Calculated properties

InP (F-43m) with Ga on 6.25% of the In sites (1.2×10²¹ cm⁻³), periodic array of neutral dopants, at the undoped r2SCAN+rVV10 lattice, site symmetry -43m by r²SCAN (remark: not checked against measurements) -> avg. NN bond length at the Ga atom 2.404 Å, Ga offset from the regular lattice position 0.00 Å, mean radius R1 of the replaced atom's first coordination shell in the dopant-free host 2.549 Å
α-gallium nitride, In incorporated on the Ga sublattice neighboring Zn incorporated on the Ga sublattice, charge 0, spin 1/2, about Cs symmetry, nucleus: N with 2 Ga at 1.91 Å, 1 Zn at 1.98 Å and 1 In at 2.12 Å, 3.16 Å from the atom with the most spin by HSE -> p contribution to the site's PAW-sphere spin magnetisation 0.107 electrons
O vacancy with added H near the amorphous La₂O₃/amorphous SiO₂ interface, 0.5 Å deep in a-La₂O₃, measured from interface 1 by HSE (remark: one site in one model; the defect moves or rebonds away from this site; a lower state of another sort isn't counted; a lower structure may be missing; the passivant doesn't stay bonded at the defect; includes a wider rearrangement of the stack; an unsure charge correction; not checked against measurements) -> binding energy with respect to atomic H (positive = exothermic binding), q = +2 → +2 3.94 eV
diamond cubic Si in Fd-3m, In on Si's site next to interstitial Ni, net spin 1 μB at charge 0 and 0 μB at charge -1, in a metastable form at charge -1 by HSE (remark: such barriers missed their lab check, and real ones can be far lower) -> ΔEb for electron capture, q = 0 (classical, from potential energy curves along the configuration coordinate) 0.23 eV, nonradiative electron capture barrier in the Marcus approximation, charge state 0 before capture 0.18 eV, Marcus barrier for hole capture in charge state -1 1.34 eV
InAl3P4 in P-43m, interstitial Ru, an ordered alloy by r2SCAN with HSE06 band edges (remark: a lower state may be missing; less sure for a partly filled d or f shell; a charge may not be stable; the host's gap may be too narrow) -> acceptor ionization energy (-/0) 2.03 eV, acceptor level (-/0) below Ec 0.37 eV, double acceptor level (2-/-) above Ev 2.04 eV, double acceptor level (2-/-) below Ec 0.36 eV
bare TiN(111), ending in Ti, etch step CH3F(g) → CH3 (on 3 Ti) + F (on 3 Ti) (CH3F breaking its C-F bond), 0.93 nm² cell by r2SCAN+rVV10 (remark: r2SCAN+rVV10's magnetism here may be an artefact) -> ΔZPE of the transition state relative to the separated reactants -0.05 eV
2H-tungsten diselenide, Nb incorporated on the W sublattice neighboring a H interstitial, 2H polytype, at the measured lattice, charge 0, C2v symmetry, local vibrational mode: the highest of 4 by r²SCAN -> ω_harm 1401 cm^-1, ω_harm (defect H → D) 993 cm^-1
(0001) face of hexagonal La₂O₃, initially bare, after each of 1.7 O per nm² is replaced by 2 Cl, reaction O(surface) + 2 HCl(g) → 2 Cl(surface) + H2O(g), 1.20 nm^2 surface supercell by rev-vdW-DF2//r2SCAN+rVV10 (remark: not checked against measurements) -> integral reaction energy at this coverage, averaged from zero coverage -2.36 eV, mean differential reaction energy over the coverage step from 0.8 per nm² to this coverage -2.40 eV